crystal & symmetry & functional & magnetic moment per atom [μB/atom] \\
\hline
Li2Cu3Ga & R-3m & DFT-r2SCAN & 0.00 \\